Computed values

- C1 Re2 (#194): r²SCAN+SOC + Boltzmann transport (remark: the same calculation in r2SCAN missed its lab check) phonon-limited resistivity at 673 K (along a) 29.8 μΩ cm, phonon-limited resistivity at 673 K (along c) 12.6 μΩ cm, phonon-limited resistivity at 673 K (averaged over directions) 20.5 μΩ cm
- amorphous indium gallium zinc oxide with an atomic ratio of In:Ga:Zn = 1:3:6, O atom (bonded to 1 Ga and 2 Zn at 1.80 to 1.90 Å), defect-free, quenched sample 3: LAK on r²SCAN geometries (remark: such values missed their lab check; a learned potential made the glass) quadrupole coupling C_Q of ¹⁷O 3.68 MHz
- substitutional F at a site 0.7 Å below the Mo(111) surface, F relaxes off the site: RPBE on rescaled rev-vdW-DF2 geometries (remark: the same calculation in rev-vdW-DF2 missed its lab check on pure metals) substitution energy (F taken from gaseous HF minus ½ H2, Mo returned to solid Mo) 0.18 eV, segregation energy (from the like site 5.2 Å deep, negative if this site is favored) -3.96 eV
- LuRuB2 (Pnma), r2SCAN structure, axes b < a < c: r²SCAN+SOC ballistic conductance per area (across the (111) plane) 0.317 ×10¹⁵ S/m²
- polar Pca2₁ orthorhombic HfO2, clamped to the polar phase's (101) plane at +2% biaxial strain, in its own lowest orientation: DFT (PBEsol) (remark: not checked against measurements) energy relative to the polar Pca21 film 0.0 meV per formula unit
- aqueous equilibrium C6H21N4³⁺ ⇌ C6H20N4²⁺ + H⁺, ligand, in any protonation state: triethylenetetramine: ωB97M-V/SMD//B3LYP-D4 with 12 explicit outer waters (remark: the method's mean absolute error on like measurements is 1.1 log units) pKa at 25 °C 8.2, standard Gibbs energy of reaction at 25 °C 46.6 kJ/mol
- gaseous SnCl3(NEt2)⁻, doublet, anion of: trichloro(diethylamido)tin: ωB97X-D3(BJ) highest Hirshfeld spin population on one Cl atom 0.19, Hirshfeld spin population on the diethylamido ligand 0.11
- one Co atom on free-standing graphene with a trivacancy: r²SCAN+rVV10 (remark: this method missed its lab check) binding energy (at its deepest site, against the free atom, positive if bound) 6.34 eV, energy relative to the free atom (at the transition state for passing through) -6.33 eV, energy relative to bulk Co (at its deepest site) -1.45 eV, energy relative to bulk Co (at the transition state for passing through) -1.44 eV, energy relative to an adatom on the pristine sheet (at its deepest site) -5.52 eV, energy relative to an adatom on the pristine sheet (at the transition state for passing through) -5.51 eV
- 1T-hafnium(IV) sulfide, C(S): r²SCAN+rVV10 with HSE06 band edges transition level above valence band (+2/+1) 0.57 eV, transition level below conduction band (+2/+1) 1.28 eV, transition level above valence band (+1/-2) 0.73 eV, transition level below conduction band (+1/-2) 1.13 eV
- amorphous indium gallium zinc oxide with an atomic ratio of In:Ga:Zn = 4:1:1, Zn atom (neighbours O at 1.86, 1.93, 1.97 and 2.24 Å; nearest metal Zn at 2.99 Å; 4.04 Å from the defect) at interstitial H (charge 0; as H on metal; nearest metals Zn at 1.8 Å, Zn at 2.3 Å, Zn at 2.3 Å, Ga at 2.3 Å and Ga at 2.5 Å): LAK on r²SCAN geometries (remark: a learned potential made the glass; the structure isn't a minimum in HSE06; the isotropic part lacks core polarization; this form is never the stable one in HSE06) isotropic ⁶⁷Zn hyperfine coupling -4.8 MHz, principal ⁶⁷Zn hyperfine value (smallest in size) -1.0 MHz, principal ⁶⁷Zn hyperfine value (middle in size) -5.5 MHz, principal ⁶⁷Zn hyperfine value (largest in size) -7.7 MHz
- fluorine-terminated (0001) surface of α-quartz SiO2 (9.7 F atoms per nm²), etch step (*O)2SiF2 + H2O(g) → (*O)SiF2(OH) + *OH (H2O breaking the Si-O back bond), 1.44 nm² cell: HSE06-D3(BJ)//r²SCAN+rVV10 with a CCSD(T) cluster correction (remark: r2SCAN+rVV10 missed its lab check on barriers; a higher saddle may lie on the way) activation barrier (from the adsorbed state) 1.35 eV, transition-state energy (relative to the separated reactants) 1.07 eV, reverse barrier 1.12 eV
- gas-phase dissociative electron attachment e⁻ + Pd(acac) → Pd⁻ + acac, acac: acetylacetonato: PBE0-D3(BJ)//ωB97X-D3(BJ) (remark: not checked against measurements) thermochemical threshold energy at 0 K 2.05 eV
- substitutional defect Nb_Zr in an unsupported 1T-ZrS2 sheet one monolayer thick: hybrid DFT (HSE06) most stable charge with Fermi level in mid gap 1 e, highest stable charge 1 e, lowest stable charge -1 e
- the gas-phase dissociation HfH2F2⁺ (rearranged) → HfH2F⁺ + F: ωB97M-V//ωB97X-D3(BJ) (remark: not checked against measurements) dissociation energy at 0 K 5.26 eV
- monoclinic gallium sesquioxide, Cu(Ga), charge 0, spin 1, on the Ga site with 6 O at a mean 2.00 Å, about Cs symmetry, nucleus: O with 2 Ga at 1.83 Å and 1 Cu at 1.94 Å, 1.94 Å from the atom with the most spin: hybrid DFT (HSE06) isotropic ¹⁷O hyperfine coupling a -39.0 MHz, axial ¹⁷O hyperfine coupling b (A∥ = a + 2b) -9.55 MHz, quadrupole coupling eQVzz/h of ¹⁷O 7.53 MHz, field-gradient asymmetry η 0.22, net spin on the atom (in its Voronoi cell) 0.106 electrons, net s spin on the atom (in its PAW sphere) 0.010 electrons
- (2×2)-O_hcp/Ru(0001) at θ_O = 0.25, C atom (in C6H6, which has no bond to the surface; bonded to H and 2 C; one of 6 alike) of reacted Mo(C6H6)2 (split into C6H6Mo (on O and Ru) and C6H6 (with no bond to the surface)), coverage 0.99 per nm²: RPBE ΔSCF on r²SCAN+rVV10 geometries (remark: its lab check passed, but had no case like this; other products may be lower; a charge-transfer final state, so the main line may lie higher) core-level C 1s binding energy (from the Fermi level, calibrated to one measured line) 284.37 eV
- BuSH adsorbed on bare cubic TaN(100), distorted, coverage 0.65 per nm², intact: r²SCAN+rVV10 (remark: this method missed its lab check; the thin slab distorts; the surface is metastable, as it has a lower form) adsorption energy (negative if bound) -1.38 eV
- non-crystalline In-Zn oxide of metal composition In:Zn = 1:2, O atom (bonded to 1 In and 3 Zn at 1.95 to 2.13 Å), defect-free, quenched sample 2: r²SCAN with semicore states (remark: such values missed their lab check; a learned potential made the glass) quadrupole coupling C_Q of ¹⁷O 1.84 MHz
- bare (-111) surface of monoclinic ZrO2, F atom (in C4F4; bonded to C; F-C 1.30 Å) of reacted hexafluorobutadiene (split into C4F4 (on O and Zr) and 2 × F (on Zr)), coverage 0.75 per nm²: PBEsol ΔSCF on r²SCAN+rVV10 geometries (remark: not checked against measurements; other products may be lower) core-level F 1s binding-energy shift (relative to F bonded to C in gaseous C4F6, 1.31 Å from its heavy neighbour) -1.52 eV
- diamond-cubic Ge (Fd-3m), vacancy of Ge, at the measured lattice, charge -3, spin 1/2, about C1 symmetry, nucleus: Ge with 4 Ge at 2.45 to 2.48 Å, 7.53 Å from the atom with the most spin: DD-PBE0 on HSE06 geometries (remark: probably depends on the cell's size; sensitive to the k-mesh; the isotropic part lacks core polarization) isotropic ⁷³Ge hyperfine coupling a -6.45 MHz, axial ⁷³Ge hyperfine coupling b (A∥ = a + 2b) -1.70 MHz
- monoclinic-phase HfO2(010) capacitor with Mo(110) electrodes and 5.6 excess O atoms per nm², Mo atom (bonded to 1 O at 2.00 Å and 10 Mo at 2.57 to 3.18 Å; in the electrode's outer plane) in a stack: DFT (r2SCAN) (remark: one small model of the interface) Bader charge of Mo (ground state) 0.40 e
- β-Ga2O3:Sn (C2/m, [Sn] = 6.3×10²⁰ cm⁻³, on 1.67% of Ga sites), periodic array of neutral dopants, site beside 6 O, at the undoped r2SCAN lattice, site symmetry m, no spin-orbit coupling: LAK on r²SCAN geometries (remark: the same calculation in HSE06 missed its lab check) rise of the absorption edge (undoped host with as many electrons in rigid bands) 0.828 eV, optical effective mass (undoped host with as many electrons in rigid bands) 0.393 m_e, unscreened plasma energy (undoped host with as many electrons in rigid bands) 1.49 eV
- Co(CO)3(NO) adsorbed on the bare (111) facet of Ir, coverage 0.98 per nm², intact: rev-vdW-DF2 (remark: the same calculation in r2SCAN+rVV10 missed its lab check; at best metastable, as a reacted form is lower in r2SCAN+rVV10) adsorption energy (negative if bound) -3.19 eV
- WSi2 (I4/mmm), free-standing 0.68 nm thick (110) film, 3 atomic layers, with 5.6 O atoms/nm² adsorbed in an ordered layer on the top face, 300 K, current along [1-10]: RPBE on rescaled r²SCAN geometries (remark: not checked against measurements) ballistic conductance per width 6.07 G₀/nm, ballistic conductance per cross-sectional area 0.683 ×10¹⁵ S/m², ratio to the bulk's ballistic conductance per area 5.14, ratio to the bulk's conductivity (at the same constant relaxation time) 2.54, ratio to the clean film's ballistic conductance (along the same crystal direction) 0.830
- O loss from TeO(OH)2⁺ to give Te(OH)2⁺ in the gas phase: ωB97M-V//ωB97X-D3(BJ) (remark: not checked against measurements) dissociation energy at 0 K 2.42 eV
- wet-etch step in which aqueous OH⁻ breaks the Si-O bond of the SiO2 cluster model SiF3-OSi(OH)F2, 3 further explicit waters, etchant at 1 mol/L, an alternative to the lowest path found, associative path: ωB97M-V/C-PCM//B3LYP-D4 (remark: this method missed its lab check; rough, as a constrained structure stands in for a saddle) Gibbs energy barrier at 25 °C (largest rise from the reactants or any minimum reached first) 65.4 kJ/mol
- Si (elemental silicon), Y(Si), net spin 1 μB at charge 0 and 0 μB at charge -1: hybrid DFT (HSE06) (remark: such energies were too low in their lab check) vertical emission energy if radiative (electron capture at charge 0) 0.48 eV, vertical photoionization energy (electron release from charge -1) 0.76 eV, vertical emission energy if radiative (hole capture at charge -1) 0.37 eV, vertical photoionization energy (hole release from charge 0) 0.65 eV
- Al1 Pd1 (#198), V_Pd-V_Al divacancy: DFT (r2SCAN) (remark: not checked against measurements) migration volume -1.5 Å³, Vineyard attempt frequency 20 THz, magnitude of the saddle's imaginary frequency 2.3 THz
- IrSi (iridium monosilicide) (#62), O(i), under 1 bar each of H2O and H2, if no compound forms: RPBE on rescaled r²SCAN geometries (remark: not checked against measurements) log10 of the solubility in O atoms per host atom (100 °C) -38.9, log10 of the solubility in O atoms per host atom (400 °C) -22.5, log10 of the solubility in O atoms per host atom (800 °C) -14.8
- reaction SiCl2(OH2)(g) + e⁻ → SiCl2⁻(g) + H2O(g): CCSD(T)//ωB97X-D3(BJ) (remark: not checked against measurements) thermochemical threshold energy at 0 K -0.76 eV
- AuCu3-type MgPd3, r2SCAN structure: DFT (r2SCAN) product ρλ of resistivity and mean free path (constant mean free path) 8.24 ×10⁻¹⁶ Ω m²
- InGaZnO4 with an amorphous structure, O atom (bonded to 3 In and 1 Zn at 2.07 to 2.17 Å), defect-free, quenched sample 7: DFT (r2SCAN) (remark: such values missed their lab check; a learned potential made the glass) quadrupole coupling C_Q of ¹⁷O -1.94 MHz, field-gradient asymmetry η 0.68